DFT results

When AlCuRhTi (F-43m, No. 216) is calculated with r2SCAN, the electron-phonon coupling constant λ is 0.580 and the mean free path of electrons at 300 K is 2.508 nm.